Calculated properties

Formula & Symmetry & Theory & E_form [eV per atom] & lab value \\
\hline
monoclinic titanium dioxide & Pc, No. 7 & r²SCAN & -3.25 & TiO2 (rutile, P42/mnm): formation enthalpy -932 kJ/mol (298 K) \\
Na2Sr3(O2)4 & C2/c & HSE06 & -1.65 & - \\
cubic Mg16Si7PoO32 & P-43m, No. 215 & r2SCAN0 & -2.94 & - \\
Ta2FeCoSiSb & Pmn21 & r2SCAN+rVV10 & -0.38 & - \\
trigonal Ag14Co17Mn4O42 & P3, No. 143 & r2SCAN+U+rVV10 & -1.00 & - \\
rhombohedral lanthanum yttrium oxide & R-3, No. 148 & r²SCAN & -3.72 & - \\
trigonal Ga4TeSe3 & P3m1, No. 156 & vdW-DF-cx & -0.47 & - \\
tetragonal Re2Al2GeSi & P4mm, No. 99 & r²SCAN & -0.36 & - \\
Pd5AlI2 & I4/mmm & r²SCAN & -0.44 & - \\
orthorhombic HfNbB2 & Cmcm, No. 63 & r²SCAN & -0.75 & - \\
monoclinic ScSbO4 & P2/c, No. 13 & r2SCAN+rVV10 & -2.63 & - \\
cubic Ti3WN4 & I-43m, No. 217 & r²SCAN & -1.48 & - \\
tetragonal YCuH4 & P4/nbm, No. 125 & r²SCAN & -0.32 & - \\
trigonal IrPt3Sn4 & P-3m1, No. 164 & r²SCAN & -0.53 & - \\
MnNi2Al3 & P-3m1 & r²SCAN & -0.50 & - \\
cubic Cu28SiO4 & P-43m, No. 215 & r²SCAN & -0.25 & - \\
rhombohedral CdPd7BrF15 & R3, No. 146 & r2SCAN0 & -1.67 & - \\
trigonal Hf2N2Te & P-3m1, No. 164 & r2SCAN+rVV10 & -1.69 & - \\
hexagonal Ba3Th2Ge3 & P63/mcm, No. 193 & r2SCAN+rVV10 & -0.49 & - \\
tetragonal La3Sn2 & P4/mbm, No. 127 & r²SCAN & -0.84 & - \\
tetragonal Nb3Ni8Pd & I4/mmm, No. 139 & r²SCAN & -0.26 & - \\
tetragonal Fe7Co16BeSn7P & I4mm, No. 107 & r²SCAN & -0.06 & - \\
hexagonal Sc3Ti2Si3 & P63/mcm, No. 193 & r²SCAN & -0.79 & - \\
GaOsO4 & C2/m & r²SCAN & -1.49 & - \\